H* on Ru(0001) with 5.9 pre-adsorbed CH3* per nm², 1.02 nm² cell
functional: rev-vdW-DF2
net Bader charge on the adsorbate: -0.27 e
work function change on adsorption: 0.16 eV
highest harmonic wavenumber of the adsorbate: 1192 cm-1

MoF2 adsorbed on Mo(111)
functional: rev-vdW-DF2
net Bader charge on the adsorbate: -0.87 e
work function change on adsorption (one adsorbate per 1.2 nm²): 0.43 eV
highest harmonic wavenumber of the adsorbate: 443 cm-1